Computed values

| Formula | Space group | System | Functional | Remark | Surface energy γ [J/m2] |
|---|---|---|---|---|---|
| BaSn2Ge2 | I4/mmm | (100) surface, 9.8 Å film | HSE06 | doubtful: it includes the strain energy of another functional's geometry | 0.35 |
| Sc2SnN | P63/mmc | (11-20) surface, 8.2 Å film | HSE06 | doubtful: it includes the strain energy of another functional's geometry | 1.51 |
| (10-10) LaPdAg2In4 surface | R-3m, rhombohedral | 6.7 Å thick film | AM05 | doubtful: it includes the strain energy of another functional's geometry | 0.96 |
| (101) MgNb2Ir3 surface | P4/mmm, tetragonal | 11.3 Å thick film | mBEEF | doubtful: it includes the strain energy of another functional's geometry | 2.47 |
| Hf10Ga6N | P-31m | (11-20) surface, 7.9 Å film | PBEsol | - | 2.16 |
| RbMgBi | P4/nmm | (100) surface, 4.9 Å film | HSE06 | - | 0.32 |
| CrIr | P-6m2 | (11-20) surface, 12.0 Å film | HSE06 | doubtful: it includes the strain energy of another functional's geometry | 3.06 |
| (001) NaCl-type thulium antimonide surface | - | 12.2 Å thick film | PBEsol | - | 0.61 |